Calculated properties

Compound	Space group	Case	Theory	Remark	Result	experimental value
InBi4Se7	#164	-	r2SCAN+rVV10	-	volume 28.4 Å³ per atom	-
V6RhCu	Pm-3	(321) surface	r²SCAN	-	surface energy 3.03 J/m²	-
Hf3ZrN	P-1	-	r²SCAN	-	volume 18.7 Å³ per atom	-
GaZn2CuS4	#121	-	HSE	-	computed band gap 2.63 eV	-
(110) ZnCa3O surface	#221	-	r²SCAN	-	work function 2.66 eV	-
Ga2Ti6C	#164	-	r²SCAN	-	redness a* less yellowness b* 0.7	-
(0001) GaMg2SbO6 surface	#146	-	r²SCAN	-	surface energy 1.10 J/m²	-
CrLaPO6	#9	temperature: 300, mass of: P, mass: 121.8	Boltzmann equation in r2SCAN+U, with P's mass set to 121.8	without scattering by spins	lattice thermal conductivity along b at 300 K by the Boltzmann equation in r2SCAN+U, with one element's mass changed 3.88 W/(m K); lattice thermal conductivity along c at 300 K by the Boltzmann equation in r2SCAN+U, with one element's mass changed 2.92 W/(m K)	-
chalcopyrite ZnSiSb2	-	temperature: 300, mass of: Zn, mass: 112.4	Boltzmann equation in r2SCAN+rVV10, with Zn's mass set to 112.4	-	share of the lattice thermal conductivity that is tunnelling between modes at 300 K by the Boltzmann equation in r2SCAN, with one element's mass changed 1.01 %; share of the heat-carrying phonons' scattering that is by four-phonon collisions at 300 K by the Boltzmann equation in r2SCAN, with one element's mass changed 12.2 %; free path beyond which half of the heat is carried at 300 K by the Boltzmann equation in r2SCAN, with one element's mass changed 278.5 nm; lattice thermal conductivity along a at 300 K by the Boltzmann equation in r2SCAN, with one element's mass changed 12.55 W/(m K); lattice thermal conductivity along b at 300 K by the Boltzmann equation in r2SCAN, with one element's mass changed 12.55 W/(m K); lattice thermal conductivity along c at 300 K by the Boltzmann equation in r2SCAN, with one element's mass changed 11.71 W/(m K)	-
GaZr3O	#63	-	r2SCAN, with independent particles	-	film's extinction coefficient k at 365 nm 2.39; film's refractive index n at 365 nm 2.46	-
CrY2O6	#121	-	r2SCAN+U	without LO-TO splitting	highest zone-center phonon frequency 980 cm⁻¹	-
GeS2	P63mc	-	HSE06+D3	-	net magnetic moment 0.00 μB per atom	-
Cu2MnSn	Fm-3m	(211) surface	r²SCAN	-	surface energy 1.01 J/m²	-
TbFe4Si2	Pnnm	-	r²SCAN	4f moments left out	largest atomic moment 2.59 μB; magnetisation 1.07 T; size of the spin polarisation at Fermi level 22 %; lead of parallel spins over the best other order 8 meV per magnetic atom	-
(311) pyrochlore Ru2Cd2O7 surface	-	-	r²SCAN	may be polar	surface energy 1.49 J/m²	-
zircon-type thorium orthosilicate	-	-	r2SCAN+rVV10	-	density 6.70 g/cm³; energy above competing phases -17 meV/atom; cohesive energy 7.43 eV/atom	density = 6.668 g/cm³ (thorite, X-ray)
(0001) beta-arsenic(III) telluride surface	#166	-	r2SCAN+rVV10	-	ionization potential 4.98 eV	-
MgIn5S8	R-3m	-	r²SCAN	-	shear modulus 19 GPa; Young's modulus 53 GPa	-
InNiMg4	#71	-	the RPA on formation and cohesion (on r2SCAN's orbitals)	-	cohesive energy by the RPA 2.15 eV per atom	-
Ag3Hf	#123	-	r2SCAN+D4	-	net magnetic moment 0.00 μB per atom	-
Bi4Te3Se3	#160	-	HSE06+D3	-	computed least direct gap 0.40 eV; density 8.15 g/cm³; energy above competing phases 0 meV/atom	-
ThOs2SiC	Cmcm	-	the bands' velocities (r2SCAN, with PBEsol's spin-orbit correction)	-	plasma energy in r2SCAN 2.57 eV	-
M-type barium hexagallate	-	-	HSE	-	computed least direct gap 4.18 eV	-
SnPb3Zr5	#193	-	r²SCAN	-	bulk modulus 104 GPa	-